First-principles data

Compound  System  Functional  Remark  Quadrupole coupling C_Q of ¹⁷O [MHz]
amorphous InGaZnO4 of low density (5.24 g/cm³)  O atom (bonded to 1 Ga and 2 Zn at 1.90 to 1.96 Å), defect-free, quenched sample 6  LAK on r2SCAN geometries  such values missed their lab check; a learned potential made the glass  -2.69